DFT results

PBE0-D3(BJ)//ωB97X-D3(BJ) run on post-reaction complex for the gas-phase ligand metathesis WO2Cl2 + GeH4 → WH(O)2Cl + GeH3Cl, multiplicity = 1 (remark: not checked against measurements) finished: enthalpy at 298 K with respect to the infinitely separated reactants = 41.2 kJ/mol
HSE run on O vacancy near the interface of orthorhombic HfO2(100) on amorphous Al2O3, layer: amorphous Al2O3, distance from interface 2: 1.0 Å, bonded atoms: 2 Al + 1 Hf (remark: one site in one model; a lower structure may be missing; this method missed its lab check) finished: vertical charge transition level (+2 → +1, at the charge-+2 geometry) above the valence band edge of orthorhombic HfO2 = 4.97 eV, ionic relaxation energy in charge state +1 after a vertical transition from charge state +2 = 1.54 eV, vertical charge transition level (+1 → +2, at the charge-+1 geometry) above the valence band edge of orthorhombic HfO2 = 1.81 eV, ionic relaxation energy in charge state +2 after a vertical transition from charge state +1 = 1.62 eV, total mass-weighted displacement, +2/+1 = 3.9 amu^½ Å
r2SCAN+rVV10 run on Na2Si2O5 with an amorphous structure, one Ar atom, most stable site in a single supercell, center 3.01 Å from the nearest unperturbed host atom, shortest guest–host distance d(Ar–Na) = 3.04 Å, static (remark: a learned potential made the glass) finished: Bader effective charge of argon = -0.02 e, max. glass-atom displacement = 0.05 angstrom, glass strain energy = 0.00 eV
RPBE//r2SCAN+rVV10 run on rearranged hydroxylated (OH-terminated) hexagonal La2O3(0001) surface at an adsorbed HCl coverage of 5.0 nm⁻², reaction HCl(g) → HCl(surface, split or whole), 1.20 nm² surface cell (remark: not checked against measurements; a rebuilt layer, which a real surface needn't reach) finished: average reaction energy from zero to this coverage = -1.71 eV, interval-averaged reaction energy (coverage from 3.3/nm² to the current coverage) = -1.97 eV
TASK run on a regular Si-Si bond near the interface of SiO2 on Si0.75Ge0.25(001) strained to Si, 1.6 Å into the Si0.75Ge0.25 from interface 1 (remark: one site in one model; one charge is only metastable; the same calculation in HSE06 missed its lab check) finished: +2/+1 trap level above the Si0.75Ge0.25 valence band edge = -0.76 eV, +2/0 trap level above the Si0.75Ge0.25 valence band edge = -1.23 eV, +1/0 trap level above the Si0.75Ge0.25 valence band edge = -1.71 eV
r2SCAN+rVV10 run on SiO2(101) (α-cristobalite, 4.9 single silanols/nm²), gain peak (mostly the antisymmetric C-H stretch of CH3 bonded to N; the lower in wavenumber of 2 such) in the infrared difference spectrum (after less before, reacting groups only, field normal to the surface, 20 cm-1 line width) of the step Hf-O-H* + Hf(NMe2)4 → Hf-O-Hf(NMe2)3* + HNMe2 (earlier: HfCl4 binds at O-H and loses Cl as HCl, then H2O replaces the grafted group's Cl with OH, releasing HCl (three times)), cell area 1.6 nm² (remark: not checked against measurements; the product may have lower forms) finished: increase in infrared intensity per cell (equivalent single line of the same height) = 57 km/mol
r2SCAN-D4//ωB97X-D3(BJ) run on reactant complex of the gas-phase silylation Ti(N(CH3)2)4 + SiH2Cl2 → Ti(N(CH3)2)3(SiHCl2) + HN(CH3)2, multiplicity = 1 (remark: not checked against measurements) finished: enthalpy at 298 K with respect to the infinitely separated reactants = -22.0 kJ/mol
HSE run on Al3GaP4 [P-43m, #215], substitutional Ca impurity at the Al site, chemically ordered alloy finished: nearest-neighbour Ca–P distance, charge state 0 = 2.67 angstrom, Δr(Ca) from the lattice site, q = 0 = 0.29 angstrom, nearest-neighbour Ca–P distance, charge state -1 = 2.67 angstrom, Δr(Ca) from the lattice site, q = -1 = 0.03 angstrom
PBE0-D3(BJ)/SMD//B3LYP-D4 with no outer waters run on aqueous conversion of [WO2(C2H3O2)2(OH)(H2O)]⁻ (distorted octahedral, singlet, ligand bound by 2 carboxyl O) to [WO3(C2H3O2)(C2H4O2)]⁻ (octahedral, singlet, ligand bound by 3 carboxyl O, protonated at carboxyl O), balanced by liquid water; ligand, in any protonation state: acetate (remark: not checked against measurements) finished: ΔG°(25 °C) = -6.4 kJ/mol
r²SCAN run on α-Al2O3, complex of a substitutional N impurity at the O site and a substitutional Mg impurity at the Al site, charge +3, C1 symmetry, local vibrational mode: the highest of 2 finished: fraction of the mode's kinetic energy localized on the defect's N atom = 0.63, modal KE fraction (O neighbour, 1.36 Å from defect N) = 0.21, modal KE fraction (O neighbour, 1.37 Å from defect N) = 0.14, angle of the mode eigenvector to the crystallographic c axis at the defect's nitrogen atom = 6 degrees
LDA run on wurtzite AlN with Zn on 16.7% of the cation sites and Ti on 16.7% of the cation sites, (0001) film at -2% biaxial strain, one quasi-random Al32Zn8Ti8N48 cell, lowest unconstrained path found for polarization reversal in 48 formula units (remark: not checked against measurements) finished: barrier height for polarization switching = 95.0 meV per formula unit
r2SCAN+rVV10 with HSE06 band edges run on Al2SbAs [P-4m2, #115], substitutional Li impurity at the Al site, chemically ordered alloy (remark: a further charge may be stable) finished: most positive thermodynamically stable charge state = 0.00 e, minimum stable charge q_min = -2 e
HSE06 on r2SCAN+rVV10 geometries run on GaN (wurtzite), Zn content 8.33% and Zr content 8.33% of cation sites, (0001) film, +2% biaxial strain, one Ga40Zn4Zr4N48 SQS, lowest-barrier unconstrained switching path found, 48 f.u. finished: computed bandgap (at the transition state) = 2.5 eV
HSE run on O vacancy with added H near the Al2O3/As-terminated In0.5Ga0.5As(001) interface, 1.8 Å into amorphous Al2O3 from interface 1, the upper As-terminated In0.5Ga0.5As(001) face against Al2O3 (remark: one site in one model) finished: total spin magnetic moment (q = -1) = 0.00 μB, H–Al bond length, the shortest bond of the H atom, in charge state -1 = 1.754 angstrom, IAO partial charge on H (charge state -1) = -0.28 e
HSE run on H interstitial defect in the vicinity of the monoclinic ZrO2(001)/a-SiO2 interface, position 1.5 Å into a-SiO2 from interface 1, 1 O nearest neighbours at charge +1, 1 Si nearest neighbours at charge -1, E_F at the top of the m-ZrO2 valence band, chemical potential set by H2 molecules (remark: one site in one model; includes a wider rearrangement of the stack; not checked against measurements) finished: defect formation energy in charge state -1 = 4.57 eV
ωB97X-D3(BJ) run on protonolysis reaction PtF5I(g) + HI(g) → PtF4I2(g) + HF(g) finished: 298 K reaction entropy at 1 bar = 1.4 J/(mol K), ΔZPE of reaction = 2.8 kJ/mol
harmonic transition-state theory on rev-vdW-DF2 run on reaction Al(EtCp)(CH3)2* → Al(CH3)2* + (EtCp)* on Al/Co-terminated CoAl(110) (remark: this method missed its lab check on barriers; an adsorbate's ring lies on the surface, and has nearly left its metal; only an estimate, as no saddle converged) finished: log10 of the forward rate constant in s⁻¹ at 200 °C = 11.2, log10 of the forward rate constant in s⁻¹ at 300 °C = 11.7, log10 of the forward rate constant in s⁻¹ at 400 °C = 12.1
GGA-PBEsol run on bare Mo(110), band of the torsion of CH3 bonded to three Mo (one mode per cell) at the reacting site after the step OMe* → O* + CH3* (earlier: OMe is adsorbed alone), 1.1 nm² cell (remark: such values missed their lab check in r2SCAN+rVV10; the product may have lower forms) finished: harmonic vibrational frequency = 432 cm-1
HSE06 ΔSCF on r2SCAN geometries run on glassy Ga2O3, Ga atom (neighbours O at 1.83, 1.83 and 1.94 Å; H at 1.58 Å; nearest metal Ga at 3.05 Å; 1.58 Å from the defect) at an O vacancy holding one H (charge +1; as H on metal; the missing O was bonded to 3 Ga; nearest metals Ga at 1.9 Å, Ga at 2.2 Å, Ga at 2.6 Å, Ga at 2.7 Å and Ga at 2.9 Å) (remark: not checked against measurements; a learned potential made the glass; without the cell's charged background, about 0.2 eV higher per unit of positive charge) finished: Ga 2p core-level binding energy shift relative to the Ga average in the defect-free film = -0.24 eV
PBEsol on r2SCAN geometries run on isolated Ni atom dissolved in a-SiO2 (OH:Si = 1:6), for q = 0, averaged over cells with only the lowest-energy site of each counted (remark: not checked against measurements; the glass is a bond-switching model; the glass settled further in some cells) finished: E_sol vs. bulk Ni = 3.34 eV, solution energy referenced to the isolated Ni atom = -2.12 eV
rev-vdW-DF2 run on atomic F adsorbed on Ir(111) precovered with 5.8 O per nm², 1.03 nm² cell finished: q_Bader(ads) = -0.55 e, adsorbate-induced work function change = 0.35 eV, maximum harmonic vibrational wavenumber of the adsorbate = 508 cm-1
harmonic transition-state theory on optB88-vdW//rev-vdW-DF2 run on the reaction Ni(CH2CHCH2)(Cp)* → Ni(CH2CCH2)(Cp)* + H* on Ni-terminated δ-Ni2Si(100) (axes b < a < c) precovered with 3.8 Cl per nm², 1.05 nm² cell (remark: the same calculation in rev-vdW-DF2 missed its lab check on clean surfaces' barriers; the layer rearranges into a higher form than its reference, and a lower one may exist; may be too fast, as any rise to the separated fragments isn't counted) finished: log10 of the forward rate constant in s⁻¹ at 200 °C = -0.6, log10 of the forward rate constant in s⁻¹ at 300 °C = 1.8, log10 of the forward rate constant in s⁻¹ at 400 °C = 3.5, base-10 logarithm of the reaction probability per incident gas molecule at 300 °C, if not blocked by the layer = 0.0
r2SCAN with semicore states run on In-Ga-Zn oxide (amorphous, 3:2:1 metal atomic ratio), Ga atom (bonded to 5 O at 1.84 to 2.09 Å), defect-free quenched configuration #8 (remark: such values missed their lab check; a learned potential made the glass; the sign means little, as η is near 1) finished: ⁷¹Ga quadrupole coupling constant (C_Q) = 17.7 MHz
r2SCAN+rVV10 on rescaled r2SCAN geometries run on Ta [P42/mnm, #136], B interstitial, P_B2H6 = P_H2 = 1 bar, solid solution only, compounds not considered (remark: the same calculation in r2SCAN missed its lab check on heats of solution; beyond the dilute limit, so only a formal value) finished: log10 of the equilibrium concentration of dissolved B in atoms per host atom at 100 °C = 12.6, log10 of the equilibrium concentration of dissolved B in atoms per host atom at 400 °C = 9.1, log10 of the equilibrium concentration of dissolved B in atoms per host atom at 800 °C = 7.5
r²SCAN run on ZrHfO4 [Pc, #7], complex of a substitutional W impurity at the Hf site and a substitutional Ga impurity at the Hf site, polar orthorhombic phase, Hf and Zr in alternate (001) planes, charge +1, atom: O with 1 Ga at 2.07 Å, 1 W at 2.18 Å and 2 Zr at 2.18 to 2.39 Å, 2.1 Å from the defect finished: ground-state q_Bader(O) = -1.28 e, change in O Bader charge relative to the perfect crystal = 0.06 e
r2SCAN+rVV10 run on WO3 with an amorphous structure, one He atom, at the top of the barrier in one periodic cell's bottleneck, closest contact 3.64 Å between He of the gas and O of the glass, opening centred 3.65 Å from the nearest atom of the undisturbed structure (remark: a learned potential made the glass; its cells are open ones, with large voids; the top is approximate, as no saddle converged) finished: Bader effective charge of helium = 0.00 e, max. glass-atom displacement = 0.03 angstrom, glass strain energy = 0.00 eV
r2SCAN+rVV10 run on bare Al(100) following nitrogen adsorption, 6.3 × 10¹⁴ cm⁻² N added, 1.27 nm² surface cell (remark: a rebuilt layer, which a real surface needn't reach) finished: avg. Bader partial charge prior to modification, surface Al binding 1 added N = 0.00 e, ⟨d(Al–Al)⟩ of the intact back bonds before modification for surface Al bonded to 1 of the added N atoms = 2.836 angstrom, mean bond distance from surface Al carrying 1 added N to its back-bonded Al neighbors, intact bonds, after modification = 2.887 angstrom
LDA run on Pbca-ZrO2 (antipolar orthorhombic polymorph), ε_xx = ε_yy = -3% referred to the polar phase's (101) plane, this phase's own lowest-energy orientation (remark: not checked against measurements) finished: smallest of the three pseudocubic lattice parameters = 4.866 angstrom, intermediate pseudocubic lattice parameter = 5.011 angstrom, largest of the three pseudocubic cell lengths = 5.207 angstrom
PBEsol on r2SCAN+rVV10 geometries run on w-Al0.67Sc0.33N(0001) capacitor (Pt(111) electrodes, shorted, V = 0), film 8 cation layers thick, zigzag-chain ordering of the rarer cation, fcc Pt coherently strained to the film, abrupt monodomain model, top electrode's interface-facing metal layer fully substituted by Ta, P pointing away from the bottom interface (remark: not checked against measurements; an electrode reconstructed) finished: out-of-plane electric field in the film (negative when opposite to the polarization) = -0.3 MV/cm
PBEsol on r2SCAN geometries run on Sb2Te3, Te primary knock-on atom (PKA), Bi2Te3-type, 3 Sb nearest neighbours, 140 atoms, 0 K, lattice fixed at r2SCAN+rVV10, PKA launched about 3° off [000-1], 121° away from a bonded neighbour, passing 2.2 Å from the Sb atom lying 4.8 Å ahead, one run with an 10.9 eV PKA (remark: not checked against measurements) finished: total formation energy of the relaxed residual defects = 2.39 eV
LDA run on anatase cell of 24 TiO2 units in which yttrium replaces 2 of the titanium atoms and 1 oxygen atom is missing, lowest-energy configuration found, zero stress, space group Pm, axes of the ideal anatase cell with a ≤ b (remark: not checked against measurements; includes local shifts around the defects) finished: avg. Ti polar shift ∥ a = 0.000 angstrom, mean Ti polar displacement ⟨u_b⟩ = 0.003 angstrom, mean polar displacement Δ_Ti along c = 0.005 angstrom, ionic polarization calculated from formal charges = 0.5 μC cm⁻²
HSE06 on r2SCAN geometries run on amorphous In-Ga-Zn oxide (In:Ga:Zn = 1:2:1), Zn atom (bonded to 4 O; 2.28 Å from the defect) at interstitial H (charge -1; as a hydroxyl; nearest metals Zn at 2.3 Å, Ga at 2.6 Å, In at 2.7 Å, In at 2.7 Å and In at 2.8 Å) (remark: such values missed their lab check; a learned potential made the glass; metals trap two of the electrons, and in HSE06 such forms are almost never as stable as charge +1; includes a lasting rearrangement of the glass) finished: ⁶⁷Zn C_Q = 16.4 MHz